a-In–Ga–Zn–O with cation ratio In:Ga:Zn = 1:1:4, Zn atom (bonded to 4 O; 3.76 Å from the defect) at an O vacancy (charge 0; the missing O was bonded to 2 In and 2 Zn; nearest metals In at 1.5 Å, Zn at 1.8 Å, Zn at 2.2 Å, Ga at 3.0 Å and In at 3.1 Å)
functional: LAK on r2SCAN geometries
remark: such values missed their lab check; a learned potential made the glass
⁶⁷Zn C_Q: 19.9 MHz

amorphous Ga-Zn-O with Ga:Zn = 2:1, Zn atom (bonded to 4 O; 2.90 Å from the defect) at interstitial H (charge -1; as a hydroxyl; nearest metals Ga at 2.3 Å, Zn at 2.4 Å, Ga at 2.5 Å, Ga at 2.5 Å and Zn at 2.7 Å)
functional: LAK on r2SCAN geometries
remark: such values missed their lab check; a learned potential made the glass; metals trap two of the electrons; includes a lasting rearrangement of the glass
⁶⁷Zn C_Q: -30.1 MHz

amorphous In-Zn-O with In:Zn = 1:5, Zn atom (bonded to 4 O; 2.60 Å from the defect) at interstitial H (charge +1; as a hydroxyl; nearest metals Zn at 2.3 Å, Zn at 2.3 Å, Zn at 2.6 Å, Zn at 2.6 Å and Zn at 2.7 Å)
functional: HSE06 on r2SCAN geometries
remark: such values missed their lab check; a learned potential made the glass
⁶⁷Zn C_Q: 17.6 MHz

a-In–Ga–Zn–O with cation ratio In:Ga:Zn = 1:3:6, Zn atom (bonded to 3 O; to 4 O without the defect; 2.68 Å from the defect) at an O vacancy holding one H (charge -1; as H on metal; the missing O was bonded to 1 Ga and 3 Zn; nearest metals Zn at 1.9 Å, Zn at 2.0 Å, Ga at 2.1 Å, Zn at 2.7 Å and Ga at 2.8 Å)
functional: LAK on r2SCAN geometries
remark: such values missed their lab check; a learned potential made the glass; metals trap two of the electrons, and in HSE06 such forms are almost never as stable as charge +1
⁶⁷Zn C_Q: 52.8 MHz

amorphous Ga-Zn-O with Ga:Zn = 1:5, Zn atom (bonded to 3 O; to 4 O without the defect; 1.86 Å from the defect) at an O vacancy (charge +2; the missing O was bonded to 4 Zn; nearest metals Zn at 1.6 Å, Zn at 1.9 Å, Zn at 2.2 Å, Zn at 2.5 Å and Zn at 3.1 Å)
functional: HSE06 on r2SCAN geometries
remark: such values missed their lab check; a learned potential made the glass; includes a lasting rearrangement of the glass
⁶⁷Zn C_Q: 45.3 MHz

a-In–Ga–Zn–O with cation ratio In:Ga:Zn = 5:1:6, Zn atom (bonded to 4 O; 3.48 Å from the defect) at interstitial H (charge -1; as a hydroxyl; nearest metals In at 2.7 Å, Zn at 2.7 Å, Ga at 2.8 Å, Zn at 2.8 Å and Zn at 3.3 Å)
functional: LAK on r2SCAN geometries
remark: such values missed their lab check; a learned potential made the glass; it may ionize in a larger cell; metals trap two of the electrons, and in HSE06 such forms are almost never as stable as charge +1
⁶⁷Zn C_Q: 19.6 MHz

amorphous In-Zn-O with In:Zn = 2:1, Zn atom (neighbours O at 1.93, 1.99, 1.99 and 2.06 Å; nearest metal Zn at 2.92 Å; 2.44 Å from the defect) at interstitial H (charge +1; as a hydroxyl; nearest metals Zn at 2.4 Å, Zn at 2.6 Å, In at 2.7 Å, In at 2.9 Å and In at 2.9 Å)
functional: HSE06 on r2SCAN geometries
remark: such values missed their lab check; a learned potential made the glass; the sign means little, as η is near 1
⁶⁷Zn C_Q: -24.7 MHz
quadrupolar asymmetry: 0.93

amorphous Ga-Zn-O with Ga:Zn = 5:1, Zn atom (bonded to 4 O at 1.96 to 2.00 Å), sample 5, generated by quenching, no defect introduced
functional: HSE06 on r2SCAN geometries
remark: such values missed their lab check; a learned potential made the glass
⁶⁷Zn C_Q: -8.7 MHz